Computed values

| Formula | Space group | Theory | Average volume per atom [Å3/atom] |
|---|---|---|---|
| Sr3CaO | Pm-3m | PET-OMat-S (machine-learned potential) | 33.8 |